Cu2AgInTiSe4 in P-42m by PBEsol (remark: doubtful: the cell and its end members may not have kept one structure) => enthalpy of mixing ΔH_mix from the P-43m end members Ag3InTiSe4 and Cu3InTiSe4 -21.44 meV atom⁻¹